At the HSE06 hybrid DFT level, a Ga dangling bond (backed by three As) with added F near the interface of Al2O3 on In0.5Ga0.5As(110) (1.1 Å into the In0.5Ga0.5As from interface 1, the upper (110) face of In0.5Ga0.5As against Al2O3) (remark: one site in one model; the site was built around H, so may be tight; a lower structure may be missing; the passivant also bonds to other atoms; not checked against measurements) shows a passivation reaction energy (negative if exothermic) exchanging atoms with F2 molecules (Fermi level at mid-gap of In0.5Ga0.5As) of -4.29 eV and a passivation reaction energy (negative if exothermic) from HF, releasing 1/2 H2 (Fermi level at mid-gap of In0.5Ga0.5As) of -1.38 eV. At the r2SCAN-D4//ωB97X-D3(BJ) level, the reaction RuOBr3(g) → RuBr3(g) + O(g) (remark: not checked against measurements) shows a bond dissociation energy at 0 K of 4.58 eV. According to a mean-field microkinetic model on r2SCAN+rVV10//rev-vdW-DF2 (worse than guessing on published processes), thermal atomic layer deposition of ruthenium on the Ru(0001) surface using Ru(acac)2(CO)2 followed by CH3CH2I and then H2 (doses: 10 Pa for 2 s then 100 Pa for 10 s then 100 Pa for 10 s, with 5 s purges, acac: acetylacetonate) (remark: this model missed its lab check; the model has no sink for the precursor's carbon, so any that stays limits growth) has a lowest temperature of the ALD window (scanned from 50 to 400 °C) of 300 °C. According to scalar-relativistic CCSD(T), an isolated pair of neutral H and K atoms (lowest electronic state found, classical scattering by the repulsive part of the potential, by centre-of-mass energy) (remark: not checked against measurements) has a momentum-transfer cross section (at 100 eV) of 0.835 Å². At the r2SCAN on HSE06 geometries level, the F-C pair (F_i–C_Si) in silicon-I (charge 0, spin 1/2, about Cs symmetry, nucleus: Si with 4 Si at 2.33 to 2.39 Å, 2.39 Å from the atom with the most spin, mean of 2 alike) (remark: this charge is never the stable one; probably depends on the cell's size) shows a net spin on the atom (in its Voronoi cell) of 0.041 electrons. According to HSE06 hybrid DFT, a Si dangling bond (backed by three Si, a centre of the Pb family) near the interface of Si(001)/Si4O5N2 interface (0.9 Å into the Si from interface 1) (remark: one site in one model; one charge is only metastable; this method failed its lab check) has a transition level above valence band of Si (+1/0) of -0.16 eV, a transition level below conduction band of Si (+1/0) of 1.28 eV, a transition level above valence band of amorphous Si4O5N2 (+1/0) of 2.34 eV and a transition level below conduction band of amorphous Si4O5N2 (+1/0) of 3.66 eV. According to r2SCAN meta-GGA, the F interstitial (F_i) in ordered Hf0.5Zr0.5O2 (Cmmm, No. 65) has a Bader charge of the F atom (defect charge -1) of -0.79 e. According to rev-vdW-DF2 on r2SCAN+rVV10 geometries, the reaction B-O + HF → B-F + H-O of one molecule with one B-O bond in BPSG (Si28B6P4O75 model, Si:B:P = 14:3:2) (at one 1.37 Å bond picked for a low transition state, with the attacked B bonded to 3 O, and the leaving O to 1 B and 1 Si at an angle of 127° to the bond) (remark: not checked against measurements; the glass is a bond-switching model) has an energy of the molecule beside the bond before it reacts (relative to the free gas and the empty glass) of -0.39 eV.